DFT results

Ni(acac) adsorbed on Si-terminated NiSi2(111), acac: acetylacetonate by rev-vdW-DF2 → minimum adsorbate–surface Ni–Si distance 2.28 angstrom, shortest bond between an Ni atom of the adsorbate and an Ni atom of the surface 2.61 angstrom, minimum adsorbate–surface C–Si distance 2.43 angstrom, minimum adsorbate–surface O–Si distance 1.68 angstrom, length of the Ni–C bond in the adsorbed state 2.08 angstrom, longest carbon-carbon bond length in the adsorbate 1.52 angstrom